Calculated properties

a learned potential, which relaxed it where DFT didn't gives Ba2Zr2TiO8 (Cmm2) a MLIP-relaxed volume of 13.69 A^3/atom, a ΔEf (MLIP-only relaxation) of -3.551 eV atom⁻¹ and a ML-predicted energy above hull at the ML-relaxed geometry of 71 meV/atom.
the learned potential PET-OMATPES, at its own relaxed structure and not DFT's gives Be2MnF6 (I-42m, #121) a MLIP-relaxed volume of 21.14 A^3/atom, a ΔEf (MLIP-only relaxation) of -3.221 eV atom⁻¹ and a ML-predicted energy above hull at the ML-relaxed geometry of 96 meV/atom.
the learned potential PET-MAD, at its own relaxed structure and not DFT's predicts that Hg2HfF6 (C2/m) has a MLIP-relaxed volume of 18.00 A^3/atom, a ΔEf (MLIP-only relaxation) of -2.849 eV atom⁻¹ and a ML-predicted energy above hull at the ML-relaxed geometry of 27 meV/atom.
a learned potential, which relaxed it where DFT didn't gives MgB2O4 (C2/c) a MLIP-relaxed volume of 9.62 A^3/atom, a ΔEf (MLIP-only relaxation) of -2.824 eV atom⁻¹ and a ML-predicted energy above hull at the ML-relaxed geometry of 75 meV/atom.
the learned potential PET-OMATPES, at its own relaxed structure and not DFT's gives Na3Co3Al2O9 (C2, #5) a MLIP-relaxed volume of 10.09 A^3/atom, a ΔEf (MLIP-only relaxation) of -1.972 eV atom⁻¹ and a ML-predicted energy above hull at the ML-relaxed geometry of 119 meV/atom.
the learned potential PET-MAD, at its own relaxed structure and not DFT's gives Na2LaGeO4F (I4/mcm, #140) a MLIP-relaxed volume of 12.49 A^3/atom, a ΔEf (MLIP-only relaxation) of -2.674 eV atom⁻¹ and a ML-predicted energy above hull at the ML-relaxed geometry of 34 meV/atom.
a learned potential, which relaxed it where DFT didn't gives ordered RbGdTe0.75S1.25 (Pmm2, #25) a MLIP-relaxed volume of 31.72 A^3/atom, a ΔEf (MLIP-only relaxation) of -1.890 eV atom⁻¹ and a ML-predicted energy above hull at the ML-relaxed geometry of 28 meV/atom.
the learned potential PET-MAD, at its own relaxed structure and not DFT's gives Hf2SnN MAX phase a MLIP-relaxed volume of 16.75 A^3/atom, a ΔEf (MLIP-only relaxation) of -1.120 eV atom⁻¹ and a ML-predicted energy above hull at the ML-relaxed geometry of 17 meV/atom.
a learned potential, which relaxed it where DFT didn't predicts that NaFeIO6 (P312, #149) has a MLIP-relaxed volume of 12.13 A^3/atom, a ΔEf (MLIP-only relaxation) of -0.983 eV atom⁻¹ and a ML-predicted energy above hull at the ML-relaxed geometry of 75 meV/atom.
a learned potential, which relaxed it where DFT didn't gives ordered Cs0.5Na0.5AlO2 (C2, #5) a MLIP-relaxed volume of 14.72 A^3/atom, a ΔEf (MLIP-only relaxation) of -2.852 eV atom⁻¹ and a ML-predicted energy above hull at the ML-relaxed geometry of 78 meV/atom.
the learned potential PET-MAD, at its own relaxed structure and not DFT's gives K3CO4 (C2, #5) a MLIP-relaxed volume of 17.28 A^3/atom, a ΔEf (MLIP-only relaxation) of -1.677 eV atom⁻¹ and a ML-predicted energy above hull at the ML-relaxed geometry of 64 meV/atom.
the learned potential PET-MAD, at its own relaxed structure and not DFT's predicts that Y2Rh3B3C2 (P4/nmm, #129) has a MLIP-relaxed volume of 12.70 A^3/atom, a ΔEf (MLIP-only relaxation) of -0.670 eV atom⁻¹ and a ML-predicted energy above hull at the ML-relaxed geometry of 24 meV/atom.